Calculated properties

r2SCAN run on Ba4Ag2O (space group P21/m) finished: volume = 39.8 Å³ per atom
r2SCAN run on brownmillerite dicalcium aluminate, cobalt-for-calcium substitution, 1 in every 8 substituted finished: net spin moment of the cell = 3 μB, largest spin moment on one atom = 2.633 μB
SOGGA run on Zr4N5, (100) thin film, ~11 Å thick finished: density of states within about 0.2 eV of the Fermi level = 0.155 states/eV per atom
MACE-MPA-0 (machine-learned potential) run on CoNiCu2 (space group P3m1) finished: volume = 11.5 Å³ per atom
PBEsol run on YMnAu4, (110) film, about 8 Å thick, with Ag for the outermost Au finished: density of states within about 0.2 eV of the Fermi level = 0.554 states/eV per atom, largest spin moment on one atom = 4.089 μB
PBEsol run on In3GaAs4 (space group Pm-3m) finished: volume = 21.7 Å³ per atom
r2SCAN+rVV10 run on delafossite copper indium oxide (space group R-3m), rhenium-for-indium substitution, 1 in every 7 substituted finished: substitution energy = 2.75 eV
PBEsol run on La4ZnAl2 (space group R-3m) finished: density of states within about 0.2 eV of the Fermi level = 0.989 states/eV per atom, shear modulus (Hill average) = 15.83 GPa, Young's modulus (Hill average) = 42.23 GPa, elastic constant C11 = 69.61 GPa, elastic constant C12 = 40.18 GPa, elastic constant C13 = 20.21 GPa
r2SCAN+rVV10 run on InGaSSe2 (space group R3m) finished: electron effective mass = 0.14 electron masses
r2SCAN run on Li2HfTeO6 (space group R3), phosphorus-for-oxygen substitution (4-fold site), 1 in every 24 substituted finished: net spin moment of the cell = 1 μB, largest spin moment on one atom = 0.449 μB
r2SCAN run on Ti3Se4 (space group P63/m), Ga substituting for Ti, 16.7% Ga finished: density of states within about 0.4 eV of the Fermi level = 0.610 states/eV per atom
LDA run on (1 0 1)-oriented HfTi2Zn3 surface (space group P4/mmm), 12.0 Å thick (remark: doubtful: it includes the strain energy of another functional's geometry) finished: surface energy = 2.31 J/m²
vdW-DF3-opt1 run on TaSnSSe3, free-standing 2D crystal (remark: doubtful) finished: work function = 5.39 eV
r2SCAN+D3(BJ) run on TaMo2WSe8 (space group Pmm2) finished: density of states within about 0.4 eV of the Fermi level = 0.299 states/eV per atom, energy of mixing from TaW3Se8 and TaMo3Se8 in the Pmm2 structure = -1.196 meV/atom
SevenNet-l3i5 (machine-learned potential) run on CsRbKCdF5 (space group Imm2) finished: bulk modulus = 30 GPa
PET-OMAD-S (machine-learned potential) run on (11-20)-oriented BaSrCu2Si2 surface (space group P-3m1), 8.2 Å thick finished: surface energy = 0.89 J/m²